Calculated properties

crystal & symmetry & case & functional & result \\
\hline
SnGeS2 & Pmn21 & - & r2SCAN meta-GGA & mean hole mass within the layers in r2SCAN 0.27 mₑ \\
Sc2RuN & I4mm & - & r2SCAN meta-GGA & shear modulus 73 GPa; Young's modulus 192 GPa \\
BaHfV2O6 & Cmc21 & temperature: 300 & Boltzmann equation in PET-OMat, on a structure that the potential relaxed and DFT didn't & mean lattice thermal conductivity at 300 K by the Boltzmann equation in a learned potential 2.71 W/(m K); lattice thermal conductivity in its best direction at 300 K by the Boltzmann equation in a learned potential 3.35 W/(m K); lattice thermal conductivity in its worst direction at 300 K by the Boltzmann equation in a learned potential 1.78 W/(m K); ratio of the best direction's lattice thermal conductivity to the worst's at 300 K by the Boltzmann equation in a learned potential 1.88; mean lattice thermal conductivity with one isotope of each element at 300 K by the Boltzmann equation in a learned potential 2.72 W/(m K); mean width of the phonons, as a share of their frequency, at 300 K by the Boltzmann equation in a learned potential 2.60 % \\
m-lanthanum vanadate & - & temperature: 600 & HSE06 hybrid DFT & lattice thermal conductivity along c at 600 K by the Boltzmann equation in HSE06 1.49 W/(m K) \\